Formula; Space group; Functional; Remark; Result
Ti4GaSn; P-6m2; DFT-LDA; -; formation energy -0.43 eV/atom
CaSiF6; R-3; r2SCAN meta-GGA; doubtful; hole mass (harmonic mean over directions) 8.483 m_e